DFT results

B₂BeC₄ (Cm) | HSE06 | calculated bandgap 0.40 eV
LiMgTiWO6 (R3) | r2SCAN+rVV10 | modulus of rigidity (G) 101 GPa | tensile modulus 253 GPa